{"compound": "PtIrMo4Nb2", "space_group": "Pmmm", "method": "GGA-PBEsol", "elastic-constant Debye temperature TD [K]": 372.5}
{"compound": "BiBaLi", "space_group": "P-6m2", "method": "GGA-PBEsol", "elastic-constant Debye temperature TD [K]": 187.7}